monoclinic CdTe2O5 [C2/c] by DFT (PBEsol) → density ρ 5.888 g/cm3, average nearest-neighbor distance ⟨d_NN⟩ 1.947 angstrom, length of lattice vector a 8.521 angstrom, cell length b 11.32 angstrom, c-axis lattice parameter 5.586 angstrom, ∠(a, c) of the conventional cell 110.4 degrees
tetragonal SrWO4 [I41/amd] by HSE06 hybrid DFT → density ρ 5.420 g/cm3, average nearest-neighbor distance ⟨d_NN⟩ 1.905 angstrom, length of lattice vector a 7.718 angstrom, c-axis lattice parameter 6.901 angstrom, average Sr-site bond length (8 nearest neighbors) 2.640 angstrom [experiment: SrWO4 (scheelite, I41/a): density 6.35 g/cm³ (calculated from X-ray cell)]
tetragonal PbZnSe2 [I-42d] by DFT (PBEsol) → density ρ 6.997 g/cm3, average nearest-neighbor distance ⟨d_NN⟩ 2.574 angstrom, length of lattice vector a 7.025 angstrom, c-axis lattice parameter 8.281 angstrom, average Pb-site bond length (4 nearest neighbors) 2.980 angstrom
Pd2Pt13 [P-1] by r2SCAN meta-GGA → density ρ 19.99 g/cm3, average nearest-neighbor distance ⟨d_NN⟩ 2.760 angstrom, length of lattice vector a 6.222 angstrom, cell length b 6.223 angstrom, c-axis lattice parameter 6.809 angstrom, average Pt-site bond length (12 nearest neighbors) 2.782 angstrom
ikunolite (Bi4S3) [R-3m] by DFT (PBEsol) → density ρ 8.082 g/cm3, average nearest-neighbor distance ⟨d_NN⟩ 2.869 angstrom, length of lattice vector a 4.155 angstrom, c-axis lattice parameter 38.42 angstrom, d_avg (S site to first-shell neighbours) 2.865 angstrom [experiment: density 7.97 g/cm³ (ikunolite, natural mineral, about 8% of S replaced by Se, X-ray cell), a = 4.15, c = 39.19 Å (ikunolite)]
orthorhombic Ru3PtPdNi7 [Fmmm] by DFT (PBEsol) → density ρ 11.80 g/cm3, average nearest-neighbor distance ⟨d_NN⟩ 2.513 angstrom, length of lattice vector a 7.070 angstrom, cell length b 7.350 angstrom, c-axis lattice parameter 22.00 angstrom, average Ru-site bond length (12 nearest neighbors) 2.564 angstrom
orthorhombic W2CoAg [Pmm2] by DFT (PBEsol) → density ρ 15.49 g/cm3, average nearest-neighbor distance ⟨d_NN⟩ 2.680 angstrom, length of lattice vector a 2.689 angstrom, cell length b 4.393 angstrom, c-axis lattice parameter 4.850 angstrom, average W-site bond length (12 nearest neighbors) 2.728 angstrom
orthorhombic Sn2PbSi5 [Cmm2] by r2SCAN meta-GGA → density ρ 4.749 g/cm3, average nearest-neighbor distance ⟨d_NN⟩ 2.489 angstrom, length of lattice vector a 8.246 angstrom, cell length b 8.363 angstrom, c-axis lattice parameter 5.932 angstrom, average Pb-site bond length (4 nearest neighbors) 2.695 angstrom
CuO [R3m] by r2SCAN meta-GGA → density ρ 5.921 g/cm3, average nearest-neighbor distance ⟨d_NN⟩ 1.916 angstrom, length of lattice vector a 3.119 angstrom, average Cu-site bond length (4 nearest neighbors) 1.937 angstrom [experiment: CuO (C2/c): density 6.4 g/cm³ (293 to 298 K)]
tetragonal BaLaTi2C5 [P4/mmm] by r2SCAN meta-GGA → density ρ 5.019 g/cm3, average nearest-neighbor distance ⟨d_NN⟩ 2.240 angstrom, length of lattice vector a 4.132 angstrom, c-axis lattice parameter 8.371 angstrom, average C-site bond length (2 nearest neighbors) 2.089 angstrom
rhombohedral FeMn [R-3m] by r2SCAN meta-GGA (remark: not the ground state; doubtful) → density ρ 9.032 g/cm3, average nearest-neighbor distance ⟨d_NN⟩ 2.430 angstrom, length of lattice vector a 2.430 angstrom, c-axis lattice parameter 11.94 angstrom, shortest distance between iron and a neighbouring atom 2.430 angstrom
BaAs2Nb2O9 [I4/mmm] by r2SCAN+D3(BJ) → density ρ 5.845 g/cm3, average nearest-neighbor distance ⟨d_NN⟩ 2.019 angstrom, length of lattice vector a 4.047 angstrom, c-axis lattice parameter 21.41 angstrom, average As-site bond length (4 nearest neighbors) 2.015 angstrom
orthorhombic Sr3TaN3 [Cmcm] by HSE06 hybrid DFT → density ρ 5.735 g/cm3, average nearest-neighbor distance ⟨d_NN⟩ 2.238 angstrom, length of lattice vector a 9.114 angstrom, cell length b 11.16 angstrom, c-axis lattice parameter 5.532 angstrom, average Ta-site bond length (3 nearest neighbors) 1.942 angstrom
monoclinic TaWCo2 [P21/m] by r2SCAN meta-GGA → density ρ 14.83 g/cm3, average nearest-neighbor distance ⟨d_NN⟩ 2.488 angstrom, length of lattice vector a 4.891 angstrom, cell length b 4.182 angstrom, c-axis lattice parameter 5.516 angstrom, ∠(a, c) of the conventional cell 106.7 degrees
tetragonal AuIn2 [I4/mcm] by r2SCAN meta-GGA → density ρ 10.64 g/cm3, average nearest-neighbor distance ⟨d_NN⟩ 2.922 angstrom, length of lattice vector a 6.832 angstrom, c-axis lattice parameter 5.707 angstrom, average Au-site bond length (10 nearest neighbors) 2.935 angstrom [experiment: AuIn2 (Fm-3m): density 10.3 g/cm³]
hexagonal TiMoCo6 [P-6m2] by r2SCAN meta-GGA → density ρ 9.265 g/cm3, average nearest-neighbor distance ⟨d_NN⟩ 2.442 angstrom, length of lattice vector a 5.038 angstrom, c-axis lattice parameter 4.055 angstrom, average Ti-site bond length (12 nearest neighbors) 2.528 angstrom